| compound | space group | case | theory | remark | activation energy for W-vacancy-mediated diffusion at equilibrium under W-rich conditions, referenced to the most stable site [eV] | equilibrium activation energy for diffusion by the W vacancy mechanism, relative to its most stable site (C-rich limit) [eV] |
|---|---|---|---|---|---|---|
| W2C | P-31m, No. 162 | solute Ir atoms, rich limits set by the pure elements or spontaneous vacancies, ignoring other compounds | r²SCAN | this method missed its lab check | 3.92 | 3.88 |